Simulation summary

Hf2TiO6 (space group Pbcn) was studied in r2SCAN, where its volume equals 11 Å³/atom.

Within r²SCAN+U, Li3CrF6 (space group P21/c) is found to have a computed band gap of 4.2 eV.

PdBr2 (space group Pnma) was studied in AMSET without the carriers' screening of phonons (r²SCAN's bands fitted to HSE06's, with spin-orbit coupling), where its mobility of electrons at 600 K by AMSET equals 53 cm²/(V s), its peak power factor with electrons at 600 K by AMSET equals 16.5 μW/(cm K²), its Seebeck coefficient with 10¹⁹ electrons per cm³ at 600 K by AMSET equals -454 μV/K, its peak figure of merit with electrons at 600 K for an assumed lattice equals 0.76, its mobility of electrons at 600 K by AMSET along the second-best axis equals 56 cm²/(V s) and its rate at which polar phonons scatter electrons in the pure crystal at 600 K equals 36.9 per ps.

Cs3In6Sb2As4 (space group Immm) (spin-orbit: if heavy) was studied in the Boltzmann equation for a metal (r²SCAN, scaled by Ziman's formula, with PBEsol's spin-orbit correction), where its phonon-limited resistivity at 77 K by Ziman's formula in r2SCAN, with any correction for spin-orbit coupling equals 11.29 μΩ cm.